- AgAu2BiO in P1: r²SCAN+rVV10 net magnetic moment μ 0.00 μB/atom
- ilmenite-type zinc metastannate in R-3: r2SCAN mass per unit volume 6.76 g cm⁻³, atomization energy per atom 4.37 eV atom⁻¹